Calculated properties

According to DFT-r2SCAN, Au4Ag2La3 (#12) has a reflectance (450 nm) of 46 %, a reflectance (550 nm) of 52 %, a reflectance (633 nm) of 64 % and a reflectance (650 nm) of 67 %. According to DFT-r2SCAN, Y6Pd2Au (Immm) has a reflectance (450 nm) of 54 %, a reflectance (550 nm) of 58 %, a reflectance (633 nm) of 58 % and a reflectance (650 nm) of 58 %. According to DFT-r2SCAN, Sn2MgY (#121) has a reflectance (450 nm) of 61 %, a reflectance (550 nm) of 59 %, a reflectance (633 nm) of 59 % and a reflectance (650 nm) of 59 %. According to DFT-r2SCAN, AlRh7 (#225) has a reflectance (450 nm) of 73 %, a reflectance (550 nm) of 79 %, a reflectance (633 nm) of 81 % and a reflectance (650 nm) of 81 %.